r2SCAN meta-GGA run on Ag₂ScY (P4/mmm) finished: imaginary part of the interband dielectric function at 0.5 eV = 86, imaginary part of the interband dielectric function at 0.75 eV = 45, imaginary part of the interband dielectric function at 1 eV = 15, imaginary part of the interband dielectric function at 1.25 eV = 8.6, imaginary part of the interband dielectric function at 1.5 eV = 7.8, imaginary part of the interband dielectric function at 2 eV = 6.8
r2SCAN meta-GGA run on Au₄LaSb (F-43m) finished: imaginary part of the interband dielectric function at 3 eV = 14, imaginary part of the interband dielectric function at 5 eV = 6.9
r2SCAN meta-GGA run on SrMgZn (P21/c) finished: imaginary part of the interband dielectric function at 3 eV = 5.0, imaginary part of the interband dielectric function at 5 eV = 2.6
r2SCAN meta-GGA run on Sr3Au6Sn2Si (P-3m1) finished: imaginary part of the interband dielectric function at 0.5 eV = 31, imaginary part of the interband dielectric function at 0.75 eV = 27, imaginary part of the interband dielectric function at 1 eV = 30, imaginary part of the interband dielectric function at 1.25 eV = 27, imaginary part of the interband dielectric function at 1.5 eV = 18, imaginary part of the interband dielectric function at 2 eV = 14
r2SCAN meta-GGA run on Al₄Co₃ (R-3m) finished: imaginary part of the interband dielectric function at 0.5 eV = 8.3, imaginary part of the interband dielectric function at 0.75 eV = 5.8, imaginary part of the interband dielectric function at 1 eV = 9.2, imaginary part of the interband dielectric function at 1.25 eV = 9.4, imaginary part of the interband dielectric function at 1.5 eV = 13, imaginary part of the interband dielectric function at 2 eV = 15
r2SCAN meta-GGA run on WTa (Imma) finished: imaginary part of the interband dielectric function at 3 eV = 18, imaginary part of the interband dielectric function at 5 eV = 17
r2SCAN meta-GGA run on Ga₅ZnSc (P4/mmm) finished: imaginary part of the interband dielectric function at 3 eV = 16, imaginary part of the interband dielectric function at 5 eV = 7.4
r2SCAN meta-GGA run on CuRh₅Sc₄ (P4/mmm) finished: imaginary part of the interband dielectric function at 0.5 eV = 96, imaginary part of the interband dielectric function at 0.75 eV = 48, imaginary part of the interband dielectric function at 1 eV = 34, imaginary part of the interband dielectric function at 1.25 eV = 27, imaginary part of the interband dielectric function at 1.5 eV = 22, imaginary part of the interband dielectric function at 2 eV = 13